formula  symmetry  case  theory  remark  mean electron mass [electron masses]
In2Al3As5  R3m  -  DFT-PBE  -  0.05
ordered In1.5Ga0.5O3  R3, #146  +2.4% biaxial strain in the (11-20) plane, other dimensions held  DFT-PBEsol  -  0.14
HfSiC2  P6_3mc, #186  +1.6% biaxial strain in the (0001) plane  DFT-PBE  -  0.56
In3BiSeTe5  Cm, #8  -  r2SCAN+D3(BJ)-ATM  -  0.36
Sc2Ge2Te5  P-3m1, #164  +2% biaxial strain in the (0001) plane  rev-vdW-DF2  doubtful  0.87
Al3Cu2AgO6  C2/m, #12  -1% biaxial strain in the (001) plane  revPBE+D3(BJ)  -  0.62
Al3As2Sb  P3m1  -  DFT-r2SCAN  -  0.33
Ga2InAlO6  P-3m1, #164  -1.5% biaxial strain in the (10-10) plane  DFT-PBEsol  -  0.23
Sc3C2F  P-3m1, #164  -  DFT-r2SCAN  -  0.43
Ga3Sc2AlN6  P3m1, #156  +1% uniaxial strain along [0001]  DFT-PBEsol  -  0.41
TiGa2O5  C2/c, #15  +1.6% uniaxial strain along [010], other dimensions held  DFT-PBE  -  1.28
CsBr  Pm-3m, #221  on the lattice of TlBr  DFT-r2SCAN  -  0.46
GaSc2N3  Cm, #8  on the lattice of In2GaN3  DFT-PBEsol  -  0.40
Rb2SnAs2  Ibam  -  DFT-PBEsol  -  0.16
Nb2LiNaO6  R3, #146  -3% uniaxial strain along [0001]  DFT (LDA)  doubtful  1.41
TiSi4C5  R3m, #160  -2% biaxial strain in the (0001) plane  DFT-PBE  -  1.06